Calculated properties

formula & space group & case & functional & volume [Å³/atom] \\
\hline
PbLiSeI & R3m, rhombohedral & - & PET-MAD-S 1.6 (machine-learned potential) & 28.8 \\
InB4N5 & Imm2 & at 1.5 GPa & PBEsol & 7.3 \\
Ca3ZnO4 & Pm & - & PBEsol & 14.9 \\
MgSrSe$_2$ & R$\bar{3}$m, rhombohedral & (0001) biaxial strain, ε = +1% & PET-OMat-S (machine-learned potential) & 26.1 \\
AgZnInSe3 & Cm & - & r2SCAN & 26.2 \\
InTlSeCl$_6$ & I$\bar{4}$, tetragonal & -2.4% uniaxial deformation along [001] & r2SCAN & 26.9 \\
Ga$_2$AgZr & P4/mmm, tetragonal & 6 GPa & vdW-DF3-opt1 & 16.5 \\
Sr$_2$STe & R$\bar{3}$m, rhombohedral & - & PBEsol & 31.0 \\